Relaxed structures from a DFT study of the reaction Br* + H* → HBr(g) (recombinative desorption) at facing atoms of two dimer rows (Si-Br and Ge-H) on otherwise clean Si(001)-2×1

They can include metastable forms, forms that only their symmetry keeps from distorting, and reference structures, such as a clean host or a free molecule. Many lattices were held, and may come from another functional. Learned potentials proposed many of the starting structures, and made any amorphous part.

A slab (1 Br, 1 Ge, 33 H and 111 Si atoms), relaxed in r2SCAN+rVV10 with the first 64 atoms held:
146
Lattice="15.3748 0 0 0 15.3748 0 0 0 22.5" pbc="T T F"
H 1.922 0.789 6
H 5.766 0.789 6
H 9.609 0.789 6
H 13.453 0.789 6
H 1.922 3.055 6
H 5.766 3.055 6
H 9.609 3.055 6
H 13.453 3.055 6
H 1.922 4.633 6
H 5.766 4.633 6
H 9.609 4.633 6
H 13.453 4.633 6
H 1.922 6.899 6
H 5.766 6.899 6
H 9.609 6.899 6
H 13.453 6.899 6
H 1.922 8.476 6
H 5.766 8.476 6
H 9.609 8.476 6
H 13.453 8.476 6
H 1.922 10.742 6
H 5.766 10.742 6
H 9.609 10.742 6
H 13.453 10.742 6
H 1.922 12.32 6
H 5.766 12.32 6
H 9.609 12.32 6
H 13.453 12.32 6
H 1.922 14.586 6
H 5.766 14.586 6
H 9.609 14.586 6
H 13.453 14.586 6
Si 1.922 1.922 6.968
Si 5.766 1.922 6.968
Si 9.609 1.922 6.968
Si 13.453 1.922 6.968
Si 1.922 5.766 6.968
Si 5.766 5.766 6.968
Si 9.609 5.766 6.968
Si 13.453 5.766 6.968
Si 1.922 9.609 6.968
Si 5.766 9.609 6.968
Si 9.609 9.609 6.968
Si 13.453 9.609 6.968
Si 1.922 13.453 6.968
Si 5.766 13.453 6.968
Si 9.609 13.453 6.968
Si 13.453 13.453 6.968
Si 0 1.922 8.327
Si 3.844 1.922 8.327
Si 7.687 1.922 8.327
Si 11.531 1.922 8.327
Si 0 5.766 8.327
Si 3.844 5.766 8.327
Si 7.687 5.766 8.327
Si 11.531 5.766 8.327
Si 0 9.609 8.327
Si 3.844 9.609 8.327
Si 7.687 9.609 8.327
Si 11.531 9.609 8.327
Si 0 13.453 8.327
Si 3.844 13.453 8.327
Si 7.687 13.453 8.327
Si 11.531 13.453 8.327
Si 3.859 0 9.679
Si 7.618 0 9.68
Si 11.549 0 9.688
Si 15.316 0 9.675
Si 3.889 3.841 9.678
Si 7.663 3.847 9.691
Si 11.598 3.847 9.685
Si 15.37 3.841 9.679
Si 3.846 7.687 9.683
Si 7.612 7.688 9.678
Si 11.565 7.687 9.678
Si 15.326 7.688 9.678
Si 3.89 11.534 9.678
Si 7.663 11.528 9.691
Si 11.598 11.528 9.685
Si 15.371 11.534 9.679
Si 1.894 -0.001 10.931
Si 9.571 0 10.937
Si 9.641 3.845 10.949
Si 9.584 7.688 10.907
Si 9.642 11.53 10.95
Si 1.946 3.856 10.958
Si 1.89 7.687 10.957
Si 1.947 11.519 10.958
Si 5.735 0 11.137
Si 13.432 0 11.136
Si 5.775 3.836 11.129
Si 13.495 3.838 11.126
Si 5.726 7.687 11.134
Si 13.442 7.687 11.133
Si 5.775 11.539 11.129
Si 13.494 11.537 11.126
Si 1.918 1.916 12.254
Si 9.608 1.922 12.276
Si 1.936 5.768 12.286
Si 9.615 5.797 12.263
Si 1.937 9.607 12.284
Si 9.616 9.577 12.264
Si 1.918 13.459 12.256
Si 9.608 13.454 12.278
Si 5.746 1.918 12.546
Si 13.482 1.921 12.54
Si 5.685 5.755 12.526
Si 13.521 5.756 12.525
Si 5.685 9.62 12.526
Si 13.521 9.619 12.526
Si 5.745 13.457 12.545
Si 13.481 13.453 12.54
Si 7.729 5.777 13.727
Si 7.728 9.596 13.727
Si 0.124 1.819 13.801
Si 7.775 1.801 13.804
Si 3.723 2.022 13.798
Si 11.449 2.017 13.784
Si 11.492 5.639 13.758
Si 3.695 5.71 13.817
Si 0.132 5.898 13.829
Si 0.133 9.476 13.827
Si 3.695 9.666 13.817
Si 11.492 9.738 13.76
Si 3.723 13.354 13.8
Si 11.449 13.361 13.785
Si 0.124 13.554 13.802
Si 7.773 13.573 13.804
Si 2.834 0 14.531
Si 10.557 0.001 14.537
Si 8.693 3.808 14.524
Si 1.003 3.86 14.52
Si 10.773 7.688 14.531
Si 1.003 11.513 14.52
Si 8.691 11.566 14.524
Si 8.42 7.686 14.906
Ge 3.091 7.688 15.044
Si 3.222 3.85 15.219
Si 10.92 3.844 15.219
Si 3.222 11.525 15.221
Si 10.918 11.533 15.22
Si 0.613 0 15.263
Si 8.329 0 15.261
Si 0.603 7.688 15.335
H 3.773 7.688 16.428
Br 7.904 7.685 17.079

A slab (1 Br, 1 Ge, 33 H and 111 Si atoms), relaxed in r2SCAN+rVV10 with the first 64 atoms held:
146
Lattice="15.3748 0 0 0 15.3748 0 0 0 22.5" pbc="T T F"
H 1.922 0.789 6
H 5.766 0.789 6
H 9.609 0.789 6
H 13.453 0.789 6
H 1.922 3.055 6
H 5.766 3.055 6
H 9.609 3.055 6
H 13.453 3.055 6
H 1.922 4.633 6
H 5.766 4.633 6
H 9.609 4.633 6
H 13.453 4.633 6
H 1.922 6.899 6
H 5.766 6.899 6
H 9.609 6.899 6
H 13.453 6.899 6
H 1.922 8.476 6
H 5.766 8.476 6
H 9.609 8.476 6
H 13.453 8.476 6
H 1.922 10.742 6
H 5.766 10.742 6
H 9.609 10.742 6
H 13.453 10.742 6
H 1.922 12.32 6
H 5.766 12.32 6
H 9.609 12.32 6
H 13.453 12.32 6
H 1.922 14.586 6
H 5.766 14.586 6
H 9.609 14.586 6
H 13.453 14.586 6
Si 1.922 1.922 6.968
Si 5.766 1.922 6.968
Si 9.609 1.922 6.968
Si 13.453 1.922 6.968
Si 1.922 5.766 6.968
Si 5.766 5.766 6.968
Si 9.609 5.766 6.968
Si 13.453 5.766 6.968
Si 1.922 9.609 6.968
Si 5.766 9.609 6.968
Si 9.609 9.609 6.968
Si 13.453 9.609 6.968
Si 1.922 13.453 6.968
Si 5.766 13.453 6.968
Si 9.609 13.453 6.968
Si 13.453 13.453 6.968
Si 0 1.922 8.327
Si 3.844 1.922 8.327
Si 7.687 1.922 8.327
Si 11.531 1.922 8.327
Si 0 5.766 8.327
Si 3.844 5.766 8.327
Si 7.687 5.766 8.327
Si 11.531 5.766 8.327
Si 0 9.609 8.327
Si 3.844 9.609 8.327
Si 7.687 9.609 8.327
Si 11.531 9.609 8.327
Si 0 13.453 8.327
Si 3.844 13.453 8.327
Si 7.687 13.453 8.327
Si 11.531 13.453 8.327
Si 3.913 0 9.679
Si 7.673 0 9.679
Si 11.59 0 9.677
Si 15.356 0 9.688
Si 3.865 3.847 9.691
Si 7.639 3.841 9.676
Si 11.539 3.841 9.679
Si 15.31 3.846 9.687
Si 3.916 7.687 9.678
Si 7.684 7.687 9.684
Si 11.587 7.687 9.677
Si 15.347 7.687 9.682
Si 3.865 11.528 9.69
Si 7.64 11.533 9.677
Si 11.539 11.534 9.68
Si 15.31 11.529 9.687
Si 1.96 0.001 10.936
Si 9.637 0 10.933
Si 1.949 7.688 10.919
Si 1.889 3.847 10.955
Si 9.584 3.852 10.951
Si 9.646 7.687 10.952
Si 1.89 11.529 10.954
Si 9.585 11.521 10.952
Si 5.798 0 11.134
Si 13.474 0 11.137
Si 5.754 3.837 11.127
Si 13.414 3.838 11.131
Si 5.801 7.687 11.133
Si 13.469 7.687 11.135
Si 5.754 11.537 11.128
Si 13.415 11.537 11.13
Si 1.926 1.92 12.276
Si 9.611 1.917 12.257
Si 1.925 5.793 12.27
Si 9.602 5.766 12.274
Si 1.926 9.584 12.269
Si 9.604 9.608 12.276
Si 1.927 13.456 12.275
Si 9.612 13.457 12.256
Si 5.786 1.919 12.541
Si 13.43 1.92 12.544
Si 5.837 5.755 12.525
Si 13.4 5.758 12.532
Si 5.837 9.619 12.526
Si 13.401 9.616 12.53
Si 5.786 13.455 12.542
Si 13.431 13.454 12.544
Si 3.8 5.764 13.736
Si 3.8 9.611 13.737
Si 3.762 1.794 13.801
Si 11.408 1.822 13.802
Si 0.09 2.009 13.789
Si 7.804 2.031 13.8
Si 0.054 5.638 13.769
Si 7.838 5.716 13.801
Si 11.4 5.893 13.824
Si 11.403 9.481 13.826
Si 0.056 9.733 13.766
Si 7.839 9.655 13.8
Si 7.806 13.342 13.8
Si 0.091 13.362 13.788
Si 3.762 13.581 13.8
Si 11.408 13.553 13.801
Si 8.68 -0.001 14.532
Si 2.849 3.793 14.526
Si 10.524 3.86 14.524
Si 10.527 11.514 14.523
Si 2.848 11.582 14.526
Si 0.994 15.373 14.539
Si 0.753 7.685 14.57
Si 8.451 7.686 14.949
Ge 3.145 7.687 15.003
Si 0.622 3.834 15.224
Si 8.304 3.863 15.226
Si 0.621 11.537 15.224
Si 8.307 11.509 15.223
Si 3.225 0 15.269
Si 10.902 0 15.253
Si 10.876 7.686 15.31
H 3.53 7.688 16.483
Br 7.372 7.687 16.942

A slab (1 Br, 1 Ge, 35 H and 111 Si atoms), relaxed in r2SCAN+rVV10 with the first 64 atoms held:
148
Lattice="15.3748 0 0 0 15.3748 0 0 0 22.5" pbc="T T F"
H 1.922 0.789 6
H 5.766 0.789 6
H 9.609 0.789 6
H 13.453 0.789 6
H 1.922 3.055 6
H 5.766 3.055 6
H 9.609 3.055 6
H 13.453 3.055 6
H 1.922 4.633 6
H 5.766 4.633 6
H 9.609 4.633 6
H 13.453 4.633 6
H 1.922 6.899 6
H 5.766 6.899 6
H 9.609 6.899 6
H 13.453 6.899 6
H 1.922 8.476 6
H 5.766 8.476 6
H 9.609 8.476 6
H 13.453 8.476 6
H 1.922 10.742 6
H 5.766 10.742 6
H 9.609 10.742 6
H 13.453 10.742 6
H 1.922 12.32 6
H 5.766 12.32 6
H 9.609 12.32 6
H 13.453 12.32 6
H 1.922 14.586 6
H 5.766 14.586 6
H 9.609 14.586 6
H 13.453 14.586 6
Si 1.922 1.922 6.968
Si 5.766 1.922 6.968
Si 9.609 1.922 6.968
Si 13.453 1.922 6.968
Si 1.922 5.766 6.968
Si 5.766 5.766 6.968
Si 9.609 5.766 6.968
Si 13.453 5.766 6.968
Si 1.922 9.609 6.968
Si 5.766 9.609 6.968
Si 9.609 9.609 6.968
Si 13.453 9.609 6.968
Si 1.922 13.453 6.968
Si 5.766 13.453 6.968
Si 9.609 13.453 6.968
Si 13.453 13.453 6.968
Si 0 1.922 8.327
Si 3.844 1.922 8.327
Si 7.687 1.922 8.327
Si 11.531 1.922 8.327
Si 0 5.766 8.327
Si 3.844 5.766 8.327
Si 7.687 5.766 8.327
Si 11.531 5.766 8.327
Si 0 9.609 8.327
Si 3.844 9.609 8.327
Si 7.687 9.609 8.327
Si 11.531 9.609 8.327
Si 0 13.453 8.327
Si 3.844 13.453 8.327
Si 7.687 13.453 8.327
Si 11.531 13.453 8.327
Si 3.907 0 9.68
Si 7.672 0 9.687
Si 11.595 0 9.68
Si 15.359 0 9.687
Si 3.859 3.842 9.685
Si 7.634 3.843 9.683
Si 11.549 3.842 9.684
Si 15.323 3.842 9.684
Si 3.898 7.687 9.676
Si 7.658 7.687 9.676
Si 11.589 7.687 9.675
Si 15.349 7.687 9.677
Si 3.859 11.533 9.685
Si 7.633 11.532 9.683
Si 11.549 11.533 9.684
Si 15.322 11.532 9.684
Si 1.956 0 10.94
Si 9.643 0 10.941
Si 1.941 7.688 10.926
Si 9.629 7.688 10.918
Si 1.898 3.848 10.956
Si 9.587 3.847 10.951
Si 1.898 11.527 10.956
Si 9.587 11.528 10.951
Si 5.791 0 11.141
Si 13.478 0 11.141
Si 5.74 3.836 11.13
Si 13.43 3.837 11.132
Si 5.779 7.688 11.132
Si 13.47 7.688 11.133
Si 5.74 11.539 11.13
Si 13.43 11.537 11.132
Si 1.92 1.918 12.274
Si 9.607 1.919 12.273
Si 1.89 5.78 12.258
Si 9.58 5.781 12.251
Si 1.89 9.595 12.259
Si 9.58 9.594 12.251
Si 1.92 13.458 12.273
Si 9.607 13.456 12.273
Si 5.757 1.92 12.549
Si 5.775 5.756 12.527
Si 13.468 5.758 12.53
Si 5.775 9.618 12.527
Si 13.468 9.617 12.53
Si 5.757 13.455 12.55
Si 13.446 1.92 12.55
Si 13.446 13.455 12.55
Si 3.736 5.784 13.747
Si 11.425 5.804 13.747
Si 3.736 9.591 13.747
Si 11.425 9.572 13.747
Si 3.734 1.797 13.815
Si 11.421 1.806 13.813
Si 0.098 2.016 13.805
Si 7.784 2.021 13.802
Si 0.115 5.71 13.789
Si 7.8 5.697 13.777
Si 0.115 9.663 13.79
Si 7.8 9.677 13.777
Si 0.098 13.359 13.803
Si 7.785 13.352 13.802
Si 3.734 13.579 13.814
Si 11.421 13.57 13.812
Si 8.671 0 14.545
Si 2.806 3.8 14.529
Si 10.489 3.815 14.529
Si 2.807 11.576 14.529
Si 10.489 11.561 14.528
Si 0.991 0 14.551
Si 8.333 7.687 14.923
Si 0.612 7.687 14.975
Ge 3.051 7.687 15.044
Si 10.741 7.688 14.992
Si 0.593 3.859 15.218
Si 8.276 3.861 15.226
Si 0.595 11.516 15.216
Si 8.276 11.513 15.227
Si 3.219 0 15.284
Si 10.898 0 15.273
H 0.101 7.685 16.376
H 11.267 7.688 16.385
H 3.644 7.687 16.458
Br 7.499 7.687 17.011

A slab (1 Br, 1 Ge, 33 H and 111 Si atoms), relaxed in r2SCAN+rVV10 with the first 64 atoms held:
146
Lattice="15.3748 0 0 0 15.3748 0 0 0 22.5" pbc="T T F"
H 1.922 0.789 6
H 5.766 0.789 6
H 9.609 0.789 6
H 13.453 0.789 6
H 1.922 3.055 6
H 5.766 3.055 6
H 9.609 3.055 6
H 13.453 3.055 6
H 1.922 4.633 6
H 5.766 4.633 6
H 9.609 4.633 6
H 13.453 4.633 6
H 1.922 6.899 6
H 5.766 6.899 6
H 9.609 6.899 6
H 13.453 6.899 6
H 1.922 8.476 6
H 5.766 8.476 6
H 9.609 8.476 6
H 13.453 8.476 6
H 1.922 10.742 6
H 5.766 10.742 6
H 9.609 10.742 6
H 13.453 10.742 6
H 1.922 12.32 6
H 5.766 12.32 6
H 9.609 12.32 6
H 13.453 12.32 6
H 1.922 14.586 6
H 5.766 14.586 6
H 9.609 14.586 6
H 13.453 14.586 6
Si 1.922 1.922 6.968
Si 5.766 1.922 6.968
Si 9.609 1.922 6.968
Si 13.453 1.922 6.968
Si 1.922 5.766 6.968
Si 5.766 5.766 6.968
Si 9.609 5.766 6.968
Si 13.453 5.766 6.968
Si 1.922 9.609 6.968
Si 5.766 9.609 6.968
Si 9.609 9.609 6.968
Si 13.453 9.609 6.968
Si 1.922 13.453 6.968
Si 5.766 13.453 6.968
Si 9.609 13.453 6.968
Si 13.453 13.453 6.968
Si 0 1.922 8.327
Si 3.844 1.922 8.327
Si 7.687 1.922 8.327
Si 11.531 1.922 8.327
Si 0 5.766 8.327
Si 3.844 5.766 8.327
Si 7.687 5.766 8.327
Si 11.531 5.766 8.327
Si 0 9.609 8.327
Si 3.844 9.609 8.327
Si 7.687 9.609 8.327
Si 11.531 9.609 8.327
Si 0 13.453 8.327
Si 3.844 13.453 8.327
Si 7.687 13.453 8.327
Si 11.531 13.453 8.327
Si 3.908 0 9.679
Si 7.671 0 9.685
Si 11.594 0 9.679
Si 15.36 0 9.686
Si 3.859 3.841 9.684
Si 7.634 3.842 9.68
Si 11.547 3.842 9.684
Si 15.326 3.842 9.684
Si 3.896 7.687 9.68
Si 7.664 7.687 9.681
Si 11.587 7.687 9.677
Si 15.35 7.687 9.679
Si 3.859 11.533 9.684
Si 7.634 11.533 9.681
Si 11.547 11.533 9.684
Si 15.325 11.532 9.684
Si 1.957 0 10.938
Si 9.642 0 10.937
Si 1.938 7.688 10.936
Si 9.633 7.687 10.933
Si 1.901 3.847 10.959
Si 9.585 3.847 10.951
Si 1.9 11.528 10.958
Si 9.585 11.527 10.951
Si 5.792 0 11.139
Si 13.478 0 11.138
Si 5.742 3.834 11.125
Si 13.43 3.835 11.128
Si 5.781 7.688 11.134
Si 13.47 7.688 11.131
Si 5.742 11.541 11.125
Si 13.43 11.54 11.128
Si 1.923 1.916 12.272
Si 9.606 1.918 12.268
Si 1.894 5.78 12.268
Si 9.579 5.778 12.265
Si 1.895 9.596 12.268
Si 9.579 9.596 12.264
Si 1.923 13.459 12.271
Si 9.606 13.457 12.268
Si 5.76 1.92 12.547
Si 13.446 1.919 12.546
Si 5.778 5.751 12.523
Si 13.47 5.756 12.523
Si 5.777 9.624 12.523
Si 13.47 9.619 12.523
Si 5.761 13.455 12.548
Si 13.447 13.455 12.547
Si 3.745 5.779 13.748
Si 3.745 9.596 13.748
Si 3.738 1.794 13.811
Si 11.42 1.808 13.805
Si 0.098 2.012 13.797
Si 7.786 2.021 13.8
Si 0.105 5.696 13.789
Si 7.794 5.691 13.781
Si 11.441 5.797 13.756
Si 11.441 9.579 13.756
Si 0.104 9.679 13.789
Si 7.794 9.682 13.781
Si 0.099 13.362 13.797
Si 7.787 13.351 13.801
Si 3.737 13.58 13.811
Si 11.42 13.569 13.805
Si 0.992 -0.001 14.543
Si 8.675 -0.001 14.541
Si 2.814 3.796 14.523
Si 10.496 3.815 14.531
Si 2.812 11.579 14.523
Si 10.495 11.561 14.532
Si 0.63 7.688 14.903
Si 8.315 7.686 14.917
Si 10.717 7.688 14.93
Ge 3.057 7.688 15.038
Si 0.601 3.847 15.212
Si 8.281 3.857 15.227
Si 0.599 11.526 15.214
Si 8.281 11.515 15.227
Si 3.218 0 15.28
Si 10.9 0.001 15.264
H 3.635 7.688 16.458
Br 7.474 7.687 17.001
